{"formula": "LaAuSb2", "sg": "P4/nmm", "xc": "r²SCAN+rVV10", "imaginary dielectric function ε2 (interband only) at 0.5 eV": 26, "imaginary dielectric function ε2 (interband only) at 0.75 eV": 20, "imaginary dielectric function ε2 (interband only) at 1 eV": 14, "imaginary dielectric function ε2 (interband only) at 1.25 eV": 14, "imaginary dielectric function ε2 (interband only) at 1.5 eV": 16, "imaginary dielectric function ε2 (interband only) at 2 eV": 23}